DFT results

Within ωB97M-V//ωB97X-D3(BJ), the reactant complex of the gas-phase protolysis Pt(acac)2 + HCl → Pt(acac)Cl + Hacac (singlet; Hacac: acetylacetone (enol), acac: acetylacetonate) (remark: not checked against measurements) is found to have a ΔH(298 K) relative to separated reactants of -28.8 kJ/mol. the pre-reactive complex for the protonolysis reaction SnCl4 + CH3OH → Sn(CH3O)Cl3 + HCl in the gas phase (spin multiplicity 1) was studied in r²SCAN-D4//ωB97X-D3(BJ) (remark: not checked against measurements), where its ΔH(298 K) relative to separated reactants equals -40.8 kJ/mol. the pre-abstraction complex for RuCl2(CO)3 + SiH3 → RuCl(CO)3 + SiH3Cl (gas phase) (spin doublet) was studied in ωB97M-V//ωB97X-D3(BJ) (remark: not checked against measurements), where its ΔH(298 K) relative to separated reactants equals -129.7 kJ/mol. the reactant complex of the gas-phase reaction CoCp(CO)2 + Si(OH)(NH2)3 → Co(OSi(NH2)3)(CO)2 + CpH (singlet; second reactant: a molecular model of a silanol on nitride; surface modeled: silicon nitride) was studied in r²SCAN-D4//ωB97X-D3(BJ) (remark: not checked against measurements), where its ΔH(298 K) relative to separated reactants equals -27.3 kJ/mol. the product complex of the gas-phase ligand exchange Ir(MeCp)(chd) + Al(CH3)3 → Ir(CH3)(chd) + Al(MeCp)(CH3)2 (singlet; chd: 1,3-cyclohexadiene) was studied in ωB97M-V//ωB97X-D3(BJ) (remark: not checked against measurements), where its ΔH(298 K) relative to separated reactants equals 32.3 kJ/mol. Within ωB97M-V//ωB97X-D3(BJ), the product complex of the gas-phase ligand exchange BCl3 + AlI3 → BCl2I + AlClI2 (singlet) (remark: not checked against measurements) is found to have a ΔH(298 K) relative to separated reactants of -15.1 kJ/mol. the post-reactive complex in the gas-phase abstraction reaction of NbBr5 with SiCl3 to give NbBr4 and SiBrCl3 (spin doublet) was studied in r²SCAN-D4//ωB97X-D3(BJ) (remark: not checked against measurements), where its ΔH(298 K) relative to separated reactants equals -116.7 kJ/mol. Within ωB97M-V//ωB97X-D3(BJ), the product complex of the gas-phase reaction HF + Si(OH)3(Si(OH)3) → SiH(OH)3 + SiF(OH)3 (singlet; second reactant: a molecular model of an oxygen vacancy, which is an Si-Si bond; surface modeled: silica) (remark: not checked against measurements) is found to have a ΔH(298 K) relative to separated reactants of -222.2 kJ/mol. the reactant complex of the gas-phase protolysis Zn(C2H5)2 + (CH3)2NNH2 → Zn(CH3N(CH3)NH)(C2H5) + C2H6 (singlet) was studied in ωB97M-V//ωB97X-D3(BJ) (remark: not checked against measurements), where its ΔH(298 K) relative to separated reactants equals -46.6 kJ/mol. Within PBE0-D3(BJ)//ωB97X-D3(BJ), the reactant complex of the gas-phase reaction RuO4 + SiF(OSiH3)3 → RuO3(OSi(OSiH3)3)F (singlet; second reactant: a molecular model of a fluoride; surface modeled: silica) (remark: not checked against measurements) is found to have a ΔH(298 K) relative to separated reactants of -17.4 kJ/mol. the product complex of the gas-phase reaction RuCp2 + Si(OH)(NH2)3 → Ru(OSi(NH2)3)Cp + CpH (singlet; second reactant: a molecular model of a silanol on nitride; surface modeled: silicon nitride) was studied in PW6B95-D3(BJ)//ωB97X-D3(BJ) (remark: not checked against measurements), where its ΔH(298 K) relative to separated reactants equals 131.7 kJ/mol. the reactant complex of the gas-phase oxidative addition MoCp(CO)(NO) + SiH2Cl2 → MoH(SiHCl2)Cp(CO)(NO) (spin multiplicity 1) was studied in PW6B95-D3(BJ)//ωB97X-D3(BJ) (ωB97X-V for some structures) (remark: not checked against measurements), where its ΔH(298 K) relative to separated reactants equals -81.2 kJ/mol. Within ωB97M-V//ωB97X-D3(BJ), the product complex of the gas-phase ligand exchange Ir(acac)(cod) + SiH2Cl2 → Ir(cod)Cl + SiH2ClOC(CH3)(CHC(CH3)(O)) (singlet; acac: acetylacetonate, cod: 1,5-cyclooctadiene) (remark: not checked against measurements) is found to have a ΔH(298 K) relative to separated reactants of -45.0 kJ/mol. Within PW6B95-D3(BJ)//ωB97X-D3(BJ), an intermediate in the gas-phase ligand-exchange reaction BBr3 + AlCl3 → BBr2Cl + AlBrCl2 (singlet, both breaking and forming bonds present) (remark: not checked against measurements) is found to have a ΔH(298 K) relative to separated reactants of -34.6 kJ/mol. the product complex of the gas-phase ligand exchange Ga(CH3)3 + Zn(C2H5)2 → Ga(C2H5)(CH3)2 + Zn(C2H5)(CH3) (singlet) was studied in PW6B95-D3(BJ)//ωB97X-D3(BJ) (remark: not checked against measurements), where its ΔH(298 K) relative to separated reactants equals -31.8 kJ/mol. Within ωB97M-V//ωB97X-D3(BJ), the reactant complex of the gas-phase protolysis Si(CH3)3(N(CH3)2) + HCl → SiCl(CH3)3 + HN(CH3)2 (spin multiplicity 1) (remark: not checked against measurements) is found to have a ΔH(298 K) relative to separated reactants of -49.8 kJ/mol. Within ωB97M-V//ωB97X-D3(BJ), the pre-reactive complex for the protonolysis reaction BCl3 + CH3OH → BCl2OCH3 + HCl in the gas phase (spin multiplicity 1) (remark: not checked against measurements) is found to have a ΔH(298 K) relative to separated reactants of -52.8 kJ/mol. Within PW6B95-D3(BJ)//ωB97X-D3(BJ), the product complex of the gas-phase ligand exchange HfI4 + Al(CH3)3 → Hf(CH3)I3 + Al(CH3)2I (singlet) (remark: not checked against measurements) is found to have a ΔH(298 K) relative to separated reactants of -62.6 kJ/mol. the product complex of the gas-phase protolysis Ir(EtCp)(cod) + N2H4 → Ir(NH2NH)(cod) + EtCpH (singlet; EtCpH: 1-ethylcyclopentadiene, cod: 1,5-cyclooctadiene) was studied in ωB97M-V//ωB97X-D3(BJ) (remark: not checked against measurements), where its ΔH(298 K) relative to separated reactants equals 72.6 kJ/mol. Within r²SCAN-D4//ωB97X-D3(BJ), the reactant complex of the gas-phase oxidative addition Ru(tmm)(CO)2 + N2H4 → Ru(NH2)2(tmm)(CO)2 (singlet; tmm: trimethylenemethane) (remark: not checked against measurements) is found to have a ΔH(298 K) relative to separated reactants of -130.9 kJ/mol. the reactant complex of the gas-phase oxidative addition RhCl(PF3)2 + CH4 → RhH(CH3)Cl(PF3)2 (singlet) was studied in ωB97M-V//ωB97X-D3(BJ) (remark: not checked against measurements), where its ΔH(298 K) relative to separated reactants equals -44.0 kJ/mol. the reactant complex of the gas-phase reaction Hf(CH3O)3Cp + Si(NH2)4 → Hf(NHSi(NH2)3)(CH3O)2Cp + CH3OH (singlet; second reactant: a molecular model of an amino group; surface modeled: silicon nitride) was studied in r²SCAN-D4//ωB97X-D3(BJ) (remark: not checked against measurements), where its ΔH(298 K) relative to separated reactants equals -49.7 kJ/mol. Within PBE0-D3(BJ)//ωB97X-D3(BJ), an intermediate in the gas-phase ligand-exchange reaction B(CH3)3 + AlH3 → BH(CH3)2 + AlH2(CH3) (singlet, both breaking and forming bonds present) (remark: not checked against measurements) is found to have a ΔH(298 K) relative to separated reactants of -84.5 kJ/mol. Within r²SCAN-D4//ωB97X-D3(BJ), an intermediate in the gas-phase ligand-exchange reaction MoF6 + BCl3 → MoClF5 + BCl2F (singlet, both breaking and forming bonds present) (remark: not checked against measurements) is found to have a ΔH(298 K) relative to separated reactants of 37.9 kJ/mol.